DFT results

Q: What does r2SCAN meta-GGA give for TiTaMnCo [P4mm]?
A: The electron occupation of the 3d subshell per cobalt atom is 7.8 and the occupied Co 3d band center relative to the Fermi level is -2.61 eV.

Q: What does HSE06 hybrid DFT give for Re2N [P63/mmc]?
A: The calculated band gap in the presence of spin-orbit coupling is 0.00 eV.

Q: What does r²SCAN+rVV10 give for Tl4Y3UTe8 [R-3m]?
A: The magnitude of the spin contribution to the uranium magnetic moment in the presence of SOC is 2.59 μ_B.

Q: What does r2SCAN meta-GGA give for PtRh12Fe3 [P4/mmm]?
A: The nearest-neighbour Fe–Rh distance is 2.66 Å, the Rh–Rh nearest-neighbor distance is 2.66 Å and the nearest-neighbour Rh–Pt distance is 2.68 Å.

Q: What does r2SCAN meta-GGA give for Cu2MnSc3 [P4/mmm] (remark: metallic, and in good metals electrons carry most of the heat)?
A: The Pugh's ductility index (B/G) is 1.73, the speed of longitudinal sound waves is 5.38 km s⁻¹, the speed of sound (transverse waves) is 3.07 km s⁻¹, the Debye-averaged speed of sound is 3.42 km s⁻¹, the characteristic Debye temperature Θ is 390 K and the minimum lattice thermal conductivity κ_min is 0.94 W/(m·K).

Task: estimate the r2SCAN meta-GGA result for Pt4CuS8 [R-3m].
Answer: absorption cross section per particle volume (C_abs/V) for a small sphere immersed in water, 400 to 700 nm 12 μm²/μm³ and absorption cross section per particle volume (C_abs/V) for a small sphere immersed in water, 700 to 1350 nm 5.7 μm²/μm³

Q: What does r²SCAN+U shifted to the HSE06 gap give for WAc2NaO6 [R-3]?
A: The long-wavelength limit of the optical refractive index n_∞ is 2.17, the ε_∞ is 4.69, the RI at 589 nm is 1.98, the Δn(λ → ∞) is 0.018, the Δn(589 nm) is 0.064 and the threshold energy for direct absorption of 1 per micrometer is 1.83 eV.

Task: estimate the r2SCAN meta-GGA result for Mg6Sr2Si3 [P-62m].
Answer: Sr-site V_zz -1.24 ×10²¹ V/m², η_Q(Sr) 0.00, magnitude of the Sr quadrupole coupling constant 9.17 MHz, position of the highest-frequency peak in the strontium NQR spectrum 1.53 MHz, Si-site V_zz -1.62 ×10²¹ V/m² and η_Q(Si) 0.86

Q: What does r2SCAN meta-GGA give for Pt9Mn2Ti [P4/mmm]?
A: The magnetic moment per atom is 0.78 Bohr magnetons per atom.

Task: estimate the r2SCAN meta-GGA result for CoSbTe [Pmn21].
Answer: intensity reflection coefficient at 450 nm 53 %, intensity reflection coefficient at 550 nm 52 %, intensity reflection coefficient at 633 nm 52 % and intensity reflection coefficient at 650 nm 52 %

Q: What does r2SCAN meta-GGA give for NbYC2 [R-3m]?
A: The nearest-neighbour Nb–C distance is 2.27 Å and the nearest-neighbour Y–C distance is 2.48 Å.

Task: estimate the r2SCAN meta-GGA result for Au3Ir2Hf3 [P-62m].
Answer: mean Hf Bader volume 12.6 Å^3, mean Ir Bader volume 21.3 Å^3 and mean Au Bader volume 21.9 Å^3

Q: What does r2SCAN meta-GGA give for C15 Al2Ca [Fd-3m]?
A: The ε_2 at 0.5 eV excluding the intraband (Drude) term is 53, the ε_2 at 0.75 eV excluding the intraband (Drude) term is 35, the ε_2 at 1 eV excluding the intraband (Drude) term is 30, the ε_2 at 1.25 eV excluding the intraband (Drude) term is 19, the ε_2 at 1.5 eV excluding the intraband (Drude) term is 15 and the ε_2 at 2 eV excluding the intraband (Drude) term is 13.

Q: What does r2SCAN meta-GGA give for SnNiBa [Pnma]?
A: The Ba 5d PDOS at E_F (states/eV/Ba atom) is 0.42, the Ni 3d PDOS at E_F (states/eV/Ni atom) is 0.72, the Sn 5s PDOS at E_F (states/eV/Sn atom) is 0.036 and the Sn 5p PDOS at E_F (states/eV/Sn atom) is 0.68.

Q: What does r²SCAN+rVV10 shifted to the HSE06 gap give for Rb5Se3 [I4/m]?
A: The long-wavelength limit of the optical refractive index n_∞ is 1.93, the ε_∞ is 3.73, the RI at 589 nm is 2.01, the Δn(λ → ∞) is 0.092, the Δn(589 nm) is 0.122 and the threshold energy for direct absorption of 1 per micrometer is 3.42 eV.

Task: estimate the r2SCAN meta-GGA result for Y4GaBi [C2/c].
Answer: formation enthalpy -0.59 eV atom⁻¹